amorphous phase of In-Ga-Zn-O with 3:1:1 cation stoichiometry, O atom (bonded to 2 In and 1 Zn; 3.15 Å from the defect) at an O vacancy holding one H (charge -1; as H on metal; the missing O was bonded to 2 In and 2 Zn; nearest metals Zn at 1.7 Å, In at 1.9 Å, Zn at 2.2 Å, In at 2.4 Å and Zn at 3.3 Å); r2SCAN meta-GGA (remark: not checked against measurements; a learned potential made the glass; it may ionize in a larger cell; metals trap two of the electrons, and in HSE06 such forms are almost never as stable as charge +1; without the cell's charged background, about 0.2 eV higher per unit of positive charge; with the core hole its sign may differ); initial-state O 1s binding-energy shift (relative to its element's mean in the defect-free film) -0.08 eV; initial-state O 1s binding-energy shift (relative to the same atom without the defect) -0.10 eV
amorphous InGaO_x (In/Ga = 2/1), O atom (bonded to 1 In and 2 Ga; 3.01 Å from the defect) at interstitial H (charge +1; as a hydroxyl; nearest metals Ga at 2.4 Å, In at 2.6 Å, Ga at 2.9 Å, In at 2.9 Å and In at 3.1 Å); r2SCAN meta-GGA (remark: not checked against measurements; a learned potential made the glass; without the cell's charged background, about 0.2 eV higher per unit of positive charge; with the core hole its sign may differ); initial-state O 1s binding-energy shift (relative to its element's mean in the defect-free film) 0.28 eV; initial-state O 1s binding-energy shift (relative to the same atom without the defect) 0.10 eV
amorphous GaZnO_x (Ga/Zn = 1/1), O atom (neighbours Ga at 1.83 Å (which has 4 O), Zn at 1.94 Å (4 O), Zn at 1.99 Å (4 O)), quenched sample no. 7, free of defects; r2SCAN meta-GGA (remark: not checked against measurements; a learned potential made the glass); initial-state O 1s binding-energy shift (relative to its element's mean in the defect-free film) -0.26 eV
amorphous In-Ga-Zn oxide (In:Ga:Zn = 5:1:6), O atom (bonded to 1 In, 1 Ga and 2 Zn; 2.70 Å from the defect) at an O vacancy holding one H (charge +1; as H on metal; the missing O was bonded to 2 In and 2 Zn; nearest metals In at 1.8 Å, In at 2.1 Å, Zn at 2.4 Å, Zn at 2.7 Å and Zn at 2.9 Å); r2SCAN meta-GGA (remark: not checked against measurements; a learned potential made the glass; includes a lasting rearrangement of the glass; without the cell's charged background, about 0.2 eV higher per unit of positive charge; with the core hole its sign may differ); initial-state O 1s binding-energy shift (relative to its element's mean in the defect-free film) 0.19 eV; initial-state O 1s binding-energy shift (relative to the same atom without the defect) 0.35 eV
InGaZnO4 in the amorphous state, O atom (bonded to 2 In and 1 Ga; 2.88 Å from the defect) at an O vacancy with one H 3.5 Å away (charge -1; as H on metal; the missing O was bonded to 3 In and 1 Ga; the metals nearest to the vacant site are In at 1.6 Å, In at 1.8 Å, In at 2.2 Å, Zn at 3.5 Å and Ga at 3.6 Å); r2SCAN meta-GGA (remark: not checked against measurements; a learned potential made the glass; metals trap two of the electrons, and in HSE06 such forms are almost never as stable as charge +1; without the cell's charged background, about 0.2 eV higher per unit of positive charge; with the core hole its sign may differ); initial-state O 1s binding-energy shift (relative to its element's mean in the defect-free film) -0.57 eV; initial-state O 1s binding-energy shift (relative to the same atom without the defect) 0.00 eV
amorphous GaZnO_x (Ga/Zn = 1/2), O atom (bonded to 1 Ga and 3 Zn; 2.91 Å from the defect) at an O vacancy holding one H (charge +1; as H on metal; the missing O was bonded to 1 Ga and 3 Zn; nearest metals Zn at 1.8 Å, Zn at 1.9 Å, Zn at 2.8 Å, Ga at 3.0 Å and Zn at 3.2 Å); r2SCAN meta-GGA (remark: not checked against measurements; a learned potential made the glass; includes a lasting rearrangement of the glass; without the cell's charged background, about 0.2 eV higher per unit of positive charge; with the core hole its sign may differ); initial-state O 1s binding-energy shift (relative to its element's mean in the defect-free film) -0.04 eV; initial-state O 1s binding-energy shift (relative to the same atom without the defect) -0.04 eV
amorphous phase of In-Ga-Zn-O with 3:2:1 cation stoichiometry, O atom (bonded to 2 In and 1 Ga; 3.66 Å from the defect) at an O vacancy (charge +2; the missing O was bonded to 2 In, 1 Ga and 1 Zn; nearest metals Ga at 2.0 Å, In at 2.1 Å, Zn at 2.2 Å, In at 2.2 Å and In at 3.4 Å); r2SCAN meta-GGA (remark: not checked against measurements; a learned potential made the glass; without the cell's charged background, about 0.2 eV higher per unit of positive charge; with the core hole its sign may differ); initial-state O 1s binding-energy shift (relative to its element's mean in the defect-free film) 0.07 eV; initial-state O 1s binding-energy shift (relative to the same atom without the defect) 0.10 eV
amorphous InGaO_x (In/Ga = 1/5), O atom (bonded to 1 In and 2 Ga; 2.31 Å from the defect) at an O vacancy holding two H (charge 0; as two H on metals; the missing O was bonded to 1 In and 2 Ga; nearest metals Ga at 1.6 Å, Ga at 2.1 Å, In at 2.4 Å, Ga at 3.2 Å and Ga at 3.6 Å); r2SCAN meta-GGA (remark: not checked against measurements; a learned potential made the glass; with the core hole its sign may differ); initial-state O 1s binding-energy shift (relative to its element's mean in the defect-free film) -0.31 eV; initial-state O 1s binding-energy shift (relative to the same atom without the defect) 0.08 eV
amorphous GaZnO_x (Ga/Zn = 1/5), O atom (bonded to 2 Ga and 1 Zn; 3.95 Å from the defect) at interstitial H (charge -1; as H on metal; nearest metals Zn at 1.6 Å, Zn at 1.7 Å, Zn at 2.8 Å, Zn at 3.1 Å and Zn at 3.2 Å); r2SCAN meta-GGA (remark: not checked against measurements; a learned potential made the glass; usually not the lowest form at this charge; includes a lasting rearrangement of the glass; without the cell's charged background, about 0.2 eV higher per unit of positive charge; with the core hole its sign may differ); initial-state O 1s binding-energy shift (relative to its element's mean in the defect-free film) 0.13 eV; initial-state O 1s binding-energy shift (relative to the same atom without the defect) 0.10 eV
amorphous InGaO_x (In/Ga = 1/1), O atom (bonded to 3 In and 1 Ga; to 2 In and 1 Ga without the defect; 3.78 Å from the defect) at an O vacancy (charge +2; the missing O was bonded to 3 In and 1 Ga; nearest metals In at 2.3 Å, Ga at 2.4 Å, In at 2.6 Å, In at 2.8 Å and In at 3.8 Å); r2SCAN meta-GGA (remark: not checked against measurements; a learned potential made the glass; without the cell's charged background, about 0.2 eV higher per unit of positive charge; with the core hole its sign may differ); initial-state O 1s binding-energy shift (relative to its element's mean in the defect-free film) 0.26 eV; initial-state O 1s binding-energy shift (relative to the same atom without the defect) 0.29 eV
In2O3 in the amorphous state, O atom (bonded to 3 In; 3.17 Å from the defect) at an O vacancy holding two H (charge 0; as two H on metals; the missing O was bonded to 4 In; nearest metals In at 2.1 Å, In at 2.2 Å, In at 2.4 Å, In at 2.9 Å and In at 3.9 Å); r2SCAN meta-GGA (remark: not checked against measurements; a learned potential made the glass; with the core hole its sign may differ); initial-state O 1s binding-energy shift (relative to its element's mean in the defect-free film) -0.53 eV; initial-state O 1s binding-energy shift (relative to the same atom without the defect) 0.16 eV
amorphous phase of In-Ga-Zn-O with 2:3:1 cation stoichiometry, O atom (bonded to 2 In and 1 Ga; 2.95 Å from the defect) at an O vacancy holding two H (charge +2; as one H on metal and a hydroxyl; the missing O was bonded to 1 In and 2 Ga; nearest metals Ga at 1.9 Å, In at 2.1 Å, Ga at 2.5 Å, In at 3.1 Å and Ga at 3.5 Å); r2SCAN meta-GGA (remark: not checked against measurements; a learned potential made the glass; without the cell's charged background, about 0.2 eV higher per unit of positive charge; with the core hole its sign may differ); initial-state O 1s binding-energy shift (relative to its element's mean in the defect-free film) 0.22 eV; initial-state O 1s binding-energy shift (relative to the same atom without the defect) 0.64 eV
amorphous In-Ga-Zn oxide (In:Ga:Zn = 4:1:1), O atom (bonded to 2 In and 1 Ga; 3.97 Å from the defect) at an O vacancy (charge +2; the missing O was bonded to 2 In and 1 Ga; nearest metals In at 2.0 Å, Ga at 2.1 Å, In at 2.7 Å, Zn at 3.1 Å and Ga at 3.1 Å); r2SCAN meta-GGA (remark: not checked against measurements; a learned potential made the glass; without the cell's charged background, about 0.2 eV higher per unit of positive charge; with the core hole its sign may differ); initial-state O 1s binding-energy shift (relative to its element's mean in the defect-free film) -0.35 eV; initial-state O 1s binding-energy shift (relative to the same atom without the defect) -0.16 eV
amorphous InGaO_x (In/Ga = 1/2), O atom (neighbours Ga at 1.85 Å (which has 4 O), In at 2.17 Å (6 O), Ga at 2.21 Å (5 O), In at 2.28 Å (6 O); 3.78 Å from the defect) at an O vacancy holding one H (charge +1; as H on metal; the missing O was bonded to 3 Ga; nearest metals Ga at 1.9 Å, Ga at 2.3 Å, Ga at 2.7 Å, Ga at 2.9 Å and Ga at 2.9 Å); r2SCAN meta-GGA (remark: not checked against measurements; a learned potential made the glass; without the cell's charged background, about 0.2 eV higher per unit of positive charge; with the core hole its sign may differ); initial-state O 1s binding-energy shift (relative to its element's mean in the defect-free film) 0.13 eV; initial-state O 1s binding-energy shift (relative to the same atom without the defect) 0.44 eV
amorphous GaZnO_x (Ga/Zn = 5/1), O atom (bonded to 3 Ga; 3.08 Å from the defect) at an O vacancy holding two H (charge 0; as two H on metals; the missing O was bonded to 2 Ga and 1 Zn; nearest metals Ga at 1.7 Å, Ga at 1.9 Å, Zn at 2.0 Å, Ga at 3.0 Å and Ga at 3.2 Å); r2SCAN meta-GGA (remark: not checked against measurements; a learned potential made the glass; with the core hole its sign may differ); initial-state O 1s binding-energy shift (relative to its element's mean in the defect-free film) 0.19 eV; initial-state O 1s binding-energy shift (relative to the same atom without the defect) -0.01 eV
amorphous phase of In-Ga-Zn-O with 1:3:2 cation stoichiometry, O atom (bonded to 3 Ga; to 2 Ga and 1 Zn without the defect; 2.01 Å from the defect) at an O vacancy (charge +2; the missing O was bonded to 2 Ga and 1 Zn; nearest metals Ga at 1.9 Å, Zn at 2.1 Å, Ga at 2.6 Å, Ga at 3.2 Å and Zn at 3.3 Å); r2SCAN meta-GGA (remark: not checked against measurements; a learned potential made the glass; without the cell's charged background, about 0.2 eV higher per unit of positive charge; with the core hole its sign may differ); initial-state O 1s binding-energy shift (relative to its element's mean in the defect-free film) 0.75 eV; initial-state O 1s binding-energy shift (relative to the same atom without the defect) 0.79 eV
amorphous In-Ga-Zn oxide (In:Ga:Zn = 1:1:4), O atom (neighbours Zn at 1.92 Å (which has 4 O), Zn at 2.04 Å (4 O), Ga at 2.08 Å (4 O), In at 2.12 Å (5 O); 2.49 Å from the defect) at an O vacancy (charge 0; the missing O was bonded to 2 Ga and 2 Zn; nearest metals Ga at 1.5 Å, Ga at 1.6 Å, Zn at 2.5 Å, Zn at 2.8 Å and Zn at 3.3 Å); r2SCAN meta-GGA (remark: not checked against measurements; a learned potential made the glass; includes a lasting rearrangement of the glass; with the core hole its sign may differ); initial-state O 1s binding-energy shift (relative to its element's mean in the defect-free film) 0.28 eV; initial-state O 1s binding-energy shift (relative to the same atom without the defect) 0.35 eV
amorphous phase of In-Ga-Zn-O with 2:1:3 cation stoichiometry, O atom (bonded to 2 In and 2 Zn; 3.25 Å from the defect) at an O vacancy (charge +2; the missing O was bonded to 1 In, 1 Ga and 2 Zn; nearest metals Zn at 2.2 Å, Ga at 2.3 Å, Zn at 2.4 Å, In at 2.6 Å and Zn at 3.4 Å); r2SCAN meta-GGA (remark: not checked against measurements; a learned potential made the glass; without the cell's charged background, about 0.2 eV higher per unit of positive charge; with the core hole its sign may differ); initial-state O 1s binding-energy shift (relative to its element's mean in the defect-free film) 0.10 eV; initial-state O 1s binding-energy shift (relative to the same atom without the defect) 0.35 eV
amorphous phase of In-Ga-Zn-O with 1:4:1 cation stoichiometry, O atom (bonded to 2 Ga and 1 Zn; 3.50 Å from the defect) at interstitial H (charge +1; as a hydroxyl; nearest metals Ga at 2.3 Å, In at 2.8 Å, Ga at 3.0 Å, Zn at 3.1 Å and Ga at 3.2 Å); r2SCAN meta-GGA (remark: not checked against measurements; a learned potential made the glass; includes a lasting rearrangement of the glass; without the cell's charged background, about 0.2 eV higher per unit of positive charge; with the core hole its sign may differ); initial-state O 1s binding-energy shift (relative to its element's mean in the defect-free film) -0.16 eV; initial-state O 1s binding-energy shift (relative to the same atom without the defect) -0.24 eV
amorphous InZnO_x (In/Zn = 1/5), O atom (bonded to 1 In and 3 Zn; 3.54 Å from the defect) at an O vacancy holding one H (charge +1; as H on metal; the missing O was bonded to 2 In and 2 Zn; nearest metals Zn at 2.0 Å, Zn at 2.0 Å, In at 2.2 Å, In at 2.9 Å and Zn at 3.2 Å); r2SCAN meta-GGA (remark: not checked against measurements; a learned potential made the glass; without the cell's charged background, about 0.2 eV higher per unit of positive charge; with the core hole its sign may differ); initial-state O 1s binding-energy shift (relative to its element's mean in the defect-free film) 0.09 eV; initial-state O 1s binding-energy shift (relative to the same atom without the defect) 0.00 eV
amorphous InZnO_x (In/Zn = 5/1), O atom (bonded to 4 In; 3.07 Å from the defect) at interstitial H (charge -1; as H on metal; nearest metals In at 1.9 Å, In at 2.0 Å, Zn at 2.7 Å, In at 3.2 Å and In at 3.4 Å); r2SCAN meta-GGA (remark: not checked against measurements; a learned potential made the glass; usually not the lowest form at this charge; without the cell's charged background, about 0.2 eV higher per unit of positive charge; with the core hole its sign may differ); initial-state O 1s binding-energy shift (relative to its element's mean in the defect-free film) -0.09 eV; initial-state O 1s binding-energy shift (relative to the same atom without the defect) -0.10 eV
amorphous InZnO_x (In/Zn = 1/1), O atom (bonded to 3 In and 1 Zn; 2.87 Å from the defect) at an O vacancy holding one H (charge -1; as H on metal; the missing O was bonded to 3 In; nearest metals In at 2.1 Å, In at 2.2 Å, In at 2.3 Å, Zn at 3.1 Å and Zn at 3.2 Å); r2SCAN meta-GGA (remark: not checked against measurements; a learned potential made the glass; it may ionize in a larger cell; metals trap two of the electrons, and in HSE06 such forms are almost never as stable as charge +1; without the cell's charged background, about 0.2 eV higher per unit of positive charge; with the core hole its sign may differ); initial-state O 1s binding-energy shift (relative to its element's mean in the defect-free film) 0.21 eV; initial-state O 1s binding-energy shift (relative to the same atom without the defect) 0.07 eV
amorphous phase of In-Ga-Zn-O with 10:1:1 cation stoichiometry, O atom (neighbours Ga at 1.88 Å (which has 4 O), In at 2.17 Å (5 O), Zn at 2.25 Å (4 O), In at 2.33 Å (6 O); 2.38 Å from the defect) at an O vacancy holding one H (charge +1; as H on metal; the missing O was bonded to 2 Ga and 1 Zn; nearest metals Ga at 1.8 Å, Zn at 1.9 Å, Ga at 2.8 Å, Ga at 3.2 Å and In at 3.5 Å); r2SCAN meta-GGA (remark: not checked against measurements; a learned potential made the glass; without the cell's charged background, about 0.2 eV higher per unit of positive charge; with the core hole its sign may differ); initial-state O 1s binding-energy shift (relative to its element's mean in the defect-free film) 0.65 eV; initial-state O 1s binding-energy shift (relative to the same atom without the defect) 0.43 eV
amorphous InZnO_x (In/Zn = 2/1), O atom (neighbours Zn at 2.13 Å (which has 4 O), In at 2.16 Å (6 O), In at 2.16 Å (5 O), In at 2.24 Å (6 O); 1.73 Å from the defect) at an O vacancy (charge +2; the missing O was bonded to 3 In and 1 Zn; nearest metals Zn at 2.0 Å, In at 2.4 Å, In at 2.5 Å, In at 2.6 Å and In at 3.3 Å); r2SCAN meta-GGA (remark: not checked against measurements; a learned potential made the glass; without the cell's charged background, about 0.2 eV higher per unit of positive charge; with the core hole its sign may differ); initial-state O 1s binding-energy shift (relative to its element's mean in the defect-free film) 0.63 eV; initial-state O 1s binding-energy shift (relative to the same atom without the defect) 0.96 eV
amorphous phase of In-Ga-Zn-O with 2:1:1 cation stoichiometry, O atom (bonded to 2 In, 1 Ga and 1 Zn; 2.62 Å from the defect) at an O vacancy with one H 2.2 Å away (charge -1; as H on metal; the missing O was bonded to 1 In and 2 Ga; the metals nearest to the vacant site are Ga at 1.0 Å, Ga at 1.8 Å, In at 2.7 Å, In at 3.0 Å and Zn at 3.4 Å); r2SCAN meta-GGA (remark: not checked against measurements; a learned potential made the glass; metals trap two of the electrons, and in HSE06 such forms are almost never as stable as charge +1; without the cell's charged background, about 0.2 eV higher per unit of positive charge; with the core hole its sign may differ); initial-state O 1s binding-energy shift (relative to its element's mean in the defect-free film) 0.11 eV; initial-state O 1s binding-energy shift (relative to the same atom without the defect) -0.28 eV
amorphous Al2O3 on an amorphous InGa3Zn2O8 substrate, model's only O atom bonded to three Al and one Ga in the amorphous Al2O3 in a stack; PBEsol on HSE06 geometries (remark: atoms' shifts narrowly missed their lab check; one small model of the interface); initial-state O 1s binding-energy shift (relative to the mean line inside the amorphous Al2O3) 0.71 eV
amorphous GaZnO_x (Ga/Zn = 2/1), O atom (bonded to 3 Ga; 3.81 Å from the defect) at an O vacancy (charge +2; the missing O was bonded to 2 Ga and 1 Zn; nearest metals Zn at 2.2 Å, Ga at 2.9 Å, Ga at 3.4 Å, Ga at 3.4 Å and Zn at 3.4 Å); r2SCAN meta-GGA (remark: not checked against measurements; a learned potential made the glass; includes a lasting rearrangement of the glass; without the cell's charged background, about 0.2 eV higher per unit of positive charge; with the core hole its sign may differ); initial-state O 1s binding-energy shift (relative to its element's mean in the defect-free film) -0.28 eV; initial-state O 1s binding-energy shift (relative to the same atom without the defect) 0.13 eV
amorphous InZnO_x (In/Zn = 1/2), O atom (bonded to 1 In and 3 Zn; 3.23 Å from the defect) at an O vacancy (charge +2; the missing O was bonded to 1 In and 3 Zn; nearest metals Zn at 1.9 Å, Zn at 2.3 Å, In at 2.3 Å, Zn at 2.6 Å and Zn at 2.9 Å); r2SCAN meta-GGA (remark: not checked against measurements; a learned potential made the glass; without the cell's charged background, about 0.2 eV higher per unit of positive charge; with the core hole its sign may differ); initial-state O 1s binding-energy shift (relative to its element's mean in the defect-free film) -0.22 eV; initial-state O 1s binding-energy shift (relative to the same atom without the defect) -0.03 eV
amorphous phase of In-Ga-Zn-O with 1:3:6 cation stoichiometry, O atom (bonded to 1 In, 2 Ga and 1 Zn; 3.92 Å from the defect) at an O vacancy holding one H (charge +1; as H on metal; the missing O was bonded to 3 In and 1 Zn; nearest metals In at 2.2 Å, In at 2.5 Å, Zn at 2.5 Å, In at 2.5 Å and In at 3.0 Å); r2SCAN meta-GGA (remark: not checked against measurements; a learned potential made the glass; without the cell's charged background, about 0.2 eV higher per unit of positive charge; with the core hole its sign may differ); initial-state O 1s binding-energy shift (relative to its element's mean in the defect-free film) 0.99 eV; initial-state O 1s binding-energy shift (relative to the same atom without the defect) 0.08 eV
amorphous In-Ga-Zn oxide (In:Ga:Zn = 1:1:2), O atom (bonded to 2 In, 1 Ga and 1 Zn; to 1 In, 1 Ga and 1 Zn without the defect; 2.98 Å from the defect) at an O vacancy holding one H (charge -1; as H on metal; the missing O was bonded to 1 In, 1 Ga and 2 Zn; nearest metals In at 1.6 Å, Ga at 1.6 Å, Zn at 2.5 Å, Ga at 2.9 Å and Zn at 2.9 Å); r2SCAN meta-GGA (remark: not checked against measurements; a learned potential made the glass; metals trap two of the electrons, and in HSE06 such forms are almost never as stable as charge +1; without the cell's charged background, about 0.2 eV higher per unit of positive charge; with the core hole its sign may differ); initial-state O 1s binding-energy shift (relative to its element's mean in the defect-free film) -0.24 eV; initial-state O 1s binding-energy shift (relative to the same atom without the defect) -0.14 eV
amorphous phase of In-Ga-Zn-O with 5:1:3 cation stoichiometry, O atom (bonded to 4 In; 2.97 Å from the defect) at an O vacancy holding one H (charge +1; as H on metal; the missing O was bonded to 2 In and 2 Zn; nearest metals Zn at 1.9 Å, Zn at 2.0 Å, In at 2.2 Å, In at 2.4 Å and Ga at 3.3 Å); r2SCAN meta-GGA (remark: not checked against measurements; a learned potential made the glass; without the cell's charged background, about 0.2 eV higher per unit of positive charge; with the core hole its sign may differ); initial-state O 1s binding-energy shift (relative to its element's mean in the defect-free film) 0.29 eV; initial-state O 1s binding-energy shift (relative to the same atom without the defect) 0.03 eV
amorphous InGaO_x (In/Ga = 3/1), interstitial H (charge +1); r2SCAN meta-GGA (remark: not checked against measurements; a learned potential made the glass; without the cell's charged background, about 0.2 eV higher per unit of positive charge; with the core hole its sign may differ; some sites aren't minima in HSE06; some sites include a lasting rearrangement of the glass); initial-state O 1s binding-energy shift (averaged over the O other than a hydroxyl's within 4 Å of the defect, relative to the same atoms without it, mean over 33 sites) 0.09 eV; initial-state O 1s binding-energy shift (averaged over the O other than a hydroxyl's within 4 Å of the defect, relative to the same atoms without it, lowest of 33 sites) -0.03 eV; initial-state O 1s binding-energy shift (averaged over the O other than a hydroxyl's within 4 Å of the defect, relative to the same atoms without it, highest of 33 sites) 0.23 eV